At the GW (G₀W₀@HSE06) level, cubic rubidium calcium trichloride (RbCaCl₃) (space group Pm3̄m, cubic) shows a theoretical E_gap of 8.06 eV. According to DFT-HSE06, orthorhombic Y-Co-In compound YCoIn₂ (space group Cmcm, orthorhombic) has a theoretical E_gap of 0.00 eV.